First-principles data

formula; symmetry; system; method; bulk modulus B0 [GPa]
Sr-Ca-Ni compound Sr₂Ca₃Ni₂; C2/m; on the lattice of Sr2Ca3Pt2; PET-OMat-S (machine-learned potential); 23
cesium beryllium arsenide (CsBe₄As₃); P4/mmm; -; DFT (r2SCAN); 50
Mg2In2O5; P63/mmc; -; DFT (r2SCAN); 144
Mn7Co; R-3m; -; MEAM (force field); 146